DFT results

According to HSE06, the Cl-Ga pair (Cl_O–Ga_Zr) in monoclinic ZrO2 (charge -1, spin 1/2, on the O site with 3 Zr at a mean 2.09 Å, about C1 symmetry, nucleus: Zr with 7 O at 2.05 to 2.30 Å, 5.64 Å from the atom with the most spin) (remark: not checked against measurements; this charge is never the stable one) has a CQ(⁹¹Zr) of -26.1 MHz and an asymmetry of the EFG tensor of 0.23. According to HSE06, Zr-site La (La_Zr) in HfZrO4 [Pc] (polar orthorhombic phase, Hf and Zr in alternate (001) planes, charge +1, spin 1, about C1 symmetry, nucleus: Zr with 7 O at 2.02 to 2.28 Å, 7.23 Å from the atom with the most spin) (remark: a lower, rearranged state exists; the defect's images may have set the spin's place) has a CQ(⁹¹Zr) of 35.2 MHz, an asymmetry of the EFG tensor of 0.81, a Voronoi spin population of the atom of -0.013 electrons, a spin-up minus spin-down s occupation in the atom's PAW sphere of -0.003 electrons and a d-orbital spin population in the atom's PAW sphere of -0.010 electrons.